With r²SCAN, we obtain for NaCuNiSe<sub>2</sub> (space group Cm) a formation enthalpy of -0.5 eV/atom.